DFT results

Formula  Symmetry  Case  Functional  Remark  Result
cobalt nickel cadmium nitride Co3Ni3Cd2N2  Pmmm, no. 47  -  DFT (PBE)  -  density of electronic states g(E) within roughly 0.4 eV on either side of the Fermi level 0.825 states/eV per atom; spin polarization near the Fermi level -34.89 %; maximum spin magnetic moment on a single atom 1.002 μ_B
WRuO4  P-421m  -  DFT-LDA  -  density of electronic states g(E) within roughly 0.4 eV on either side of the Fermi level 0.284 states/eV per atom
A15 AlMo3  -  Ag substitutional on Al, 1/8 substitution  MS2  -  density of electronic states g(E) within roughly 0.4 eV on either side of the Fermi level 0.463 states/eV per atom
manganese aluminum arsenide Mn2AlAs  P2_1, no. 4  Si substitutional on Al, with 25% silicon  DFT (PBEsol)  doubtful: the average over energy may be far from the value at the Fermi level itself, and can even change the other way  density of electronic states g(E) within roughly 0.4 eV on either side of the Fermi level 0.671 states/eV per atom; spin polarization near the Fermi level -16.23 %
Ge5SiC2  R3m, no. 160  -  DFT (PBEsol)  -  density of electronic states g(E) within roughly 0.4 eV on either side of the Fermi level 0.131 states/eV per atom
WNbS3Se  Pmm2, no. 25  -  vdW-DF-cx  -  density of electronic states g(E) within roughly 0.4 eV on either side of the Fermi level 0.416 states/eV per atom
MoSi7C8  R3m, no. 160  N substitutional on C (site 1 of 8), with 12.5% nitrogen  DFT (PBE)  -  density of electronic states g(E) within roughly 0.4 eV on either side of the Fermi level 0.196 states/eV per atom
tantalum niobium carbide Ta6NbC7  R-3m, no. 166  -  r2SCAN meta-GGA  -  density of electronic states g(E) within roughly 0.4 eV on either side of the Fermi level 0.306 states/eV per atom
TaWMo2  P2/m  Zr substituting for Ta, 12.5% Zr  DFT (PBEsol)  -  density of electronic states g(E) within roughly 0.4 eV on either side of the Fermi level 0.470 states/eV per atom
niobium molybdenum selenide NbMoSe4  P-6m2, no. 187  -  rev-vdW-DF2  -  density of electronic states g(E) within roughly 0.4 eV on either side of the Fermi level 0.425 states/eV per atom
lanthanum yttrium copper antimonide LaYCu2Sb4  P4mm, no. 99  -  r2SCAN+D3(BJ)-ATM  -  density of electronic states g(E) within roughly 0.4 eV on either side of the Fermi level 0.267 states/eV per atom
ZnSiAsSb  R3m  neutral Zn interstitial, 28-atom cell  optB88-vdW  -  density of electronic states g(E) within roughly 0.4 eV on either side of the Fermi level 0.159 states/eV per atom
hafnium titanium carbide Hf2TiC3  Immm, no. 71  N substitutional on C (site 1 of 2), with 16.7% nitrogen  DFT (PBEsol)  -  density of electronic states g(E) within roughly 0.4 eV on either side of the Fermi level 0.179 states/eV per atom
intermetallic LiPdAl2  Fm-3m, no. 225  Ni substitutional on Pd, with 25% nickel  DFT (PBEsol)  doubtful  density of electronic states g(E) within roughly 0.4 eV on either side of the Fermi level 0.221 states/eV per atom
Cu2Al3  P-1  neutral N interstitial, 35-atom cell  r2SCAN meta-GGA  -  density of electronic states g(E) within roughly 0.4 eV on either side of the Fermi level 0.288 states/eV per atom
SbVSe4  P-6m2, no. 187  W substitutional on vanadium, biaxially strained by +2% in the ordered crystal's own (0001) plane, 1 out of 4  rev-vdW-DF2  -  density of electronic states g(E) within roughly 0.4 eV on either side of the Fermi level 0.590 states/eV per atom; spin polarization near the Fermi level -11.30 %; maximum spin magnetic moment on a single atom 0.670 μ_B